Computed values

[DFT-HSE06] Mn3Nb6O11 (space group P-3m1): calculated band gap Eg = 1.23 eV